DFT results

crystal & space group & case & method & remark & highest-frequency Γ mode without LO–TO splitting [cm-1] \\
\hline
NbAsS & Immm & - & PET-MAD-S 1.6 (machine-learned potential) & without LO-TO splitting & 317 \\
AgAl2Sc3Se8 & R3m & - & PBEsol & without LO-TO splitting & 333 \\
GaAl2N3 & Imm2 & - & PBEsol & without LO-TO splitting & 715 \\
KPN2 & Fd-3m & - & r2SCAN & without LO-TO splitting & 1342 \\
LaK2RbI6 & R3 & - & PBEsol & without LO-TO splitting & 135 \\
In2AuIr & Fm-3m & - & PBEsol & without LO-TO splitting & 146 \\
Ga2Al2AsSb3 & Cm & - & r2SCAN & without LO-TO splitting & 336 \\
ZrSe2Br2 & C2/m & - & rVV10 & without LO-TO splitting & 295 \\
ordered Cd0.75Zn0.25Se & R3m & at 1 GPa & Stillinger-Weber (force field) & without LO-TO splitting & 317 \\
NiGeO3 & R-3 & - & r2SCAN & without LO-TO splitting & 697 \\
Ba2N2F & C2/c & +2% biaxial strain in the (001) plane, other dimensions held & r2SCAN & without LO-TO splitting & 1299 \\
ZnAuPtSr & R3m & on the lattice of SrPtCuZn & PBEsol & without LO-TO splitting & 226 \\
SnPAsO6 & P312 & - & SOGGA & without LO-TO splitting & 770 \\
Sn3Zn4GeN8 & P1 & - & HSE06 & without LO-TO splitting & 729 \\
Cu2SiS3 & Cmc21 & -2% uniaxial strain along [100] & r2SCAN & without LO-TO splitting & 561 \\
ordered AlAs0.2Sb0.8 & R3m & at 6 GPa & HSEsol & without LO-TO splitting & 401 \\
RuTi4 & I4/m & on the lattice of Zr4Ru & r2SCAN & without LO-TO splitting & 204 \\
Pb2Y & Cmcm & +1.5% biaxial strain in the (100) plane & PET-MAD-S 1.6 (machine-learned potential) & without LO-TO splitting & 140 \\
SnCa2O4 & Pnma & - & r²SCAN+D3(BJ) & without LO-TO splitting & 690 \\
Al4PAsSb2 & P3m1 & - & r2SCAN & without LO-TO splitting & 427 \\
Rh2ScSi2 & I4/mmm & - & PBEsol & without LO-TO splitting & 523 \\
TlPtTiLi & F-43m & - & PBEsol & without LO-TO splitting & 371 \\
Cs3OI & Pm-3m & - & PBEsol & without LO-TO splitting & 71 \\
Sr3SSe2 & P-3m1 & at 2 GPa & r2SCAN & without LO-TO splitting & 246 \\
Cr2SiMoC4 & P3m1 & on the lattice of Ti2SiMoC4 & r2SCAN & without LO-TO splitting & 675 \\
Al2PbS4 & I422 & - & PET-OMat-S (machine-learned potential) & without LO-TO splitting & 492 \\
ZrInSe & P4/nmm & - & SevenNet-0 (machine-learned potential) & without LO-TO splitting & 217 \\
ordered InP0.4As0.6 & I-4m2 & - & PBEsol & without LO-TO splitting & 312 \\
HfZnF6 & R-3 & on the lattice of ZnTiF6 & PBEsol & without LO-TO splitting & 648 \\
Mg3Sr2O5 & Immm & +1.6% uniaxial strain along [001] & HSE06 & without LO-TO splitting & 589 \\
Hf2N2Se & P-3m1 & - & PBEsol & without LO-TO splitting & 607 \\
In5Al2As7 & R3m & - & PET-OMat-S (machine-learned potential) & without LO-TO splitting & 344 \\